- a free-standing (110) film of 4 cation layers cut from rutile (P42/mnm) TiO2, at +2% biaxial strain, bare: r2SCAN+rVV10 (remark: the same calculation in HSE06 missed its lab check; the k-mesh can miss a band edge) ionization energy from the bulk VBM averaged over both surfaces 7.21 eV
- In-Y co-doped wurtzite AlN with 16.7% In and 16.7% Y on the cation sites, zero pressure, one Al32In8Y8N48 SQS: r2SCAN+rVV10 (remark: this method missed its lab check) high-frequency dielectric constant perpendicular to the c axis 5.11, out-of-plane optical dielectric constant (parallel to c) 5.26